DFT results

HfBa2O4(001) surface (I4/mmm), film thickness 6.7 Å / r2SCAN+D3(BJ) (remark: doubtful: the cell, or its vacuum, may be too small for this result) / E_vac − E_CBM: 0.69 eV
HfZrS4, sheet / DFT (PBEsol) / E_vac − E_CBM: 5.29 eV
MoSSe (Pnnm), isolated sheet, thickness 1 layer / HISS+SOC / E_vac − E_CBM: 3.99 eV
CdSeO4(100) surface (Pmn21), film thickness 6.6 Å / r2SCAN meta-GGA / E_vac − E_CBM: 5.20 eV
MgBiO3 (R-3), (11-20) surface, 5.6 Å film / DFT-LDA / E_vac − E_CBM: 5.21 eV
In2CuSe3Cl(010) surface (Cm), film thickness 4.1 Å / r2SCAN+D3(BJ)-ATM / E_vac − E_CBM: 4.42 eV
ordered W0.4Mo0.6S1.8Se0.2 (Cm), isolated sheet, 2 layers thick / DFT-LDA (remark: doubtful) / E_vac − E_CBM: 4.25 eV
Zn2Fr2Te3(010) surface (C2/m), film thickness 8.9 Å / r2SCAN meta-GGA (remark: doubtful: the cells may differ in a second way, such as a distortion that only some of them made, so their differences needn't come from the stated change) / E_vac − E_CBM: 2.30 eV
Ra2GeO4(001) surface (I4/mmm), film thickness 6.7 Å / HSE06 hybrid DFT / E_vac − E_CBM: 0.79 eV
Be2CdSe3 (Fdd2), (010) surface, 17.4 Å film / HSE06 hybrid DFT / E_vac − E_CBM: 2.89 eV
CaSrNF(11-20) surface (R3m), film thickness 7.2 Å / sX-LDA / E_vac − E_CBM: 1.89 eV
monoclinic NbAlO4(110) surface, film thickness 7.2 Å / HSE06 hybrid DFT / E_vac − E_CBM: 2.82 eV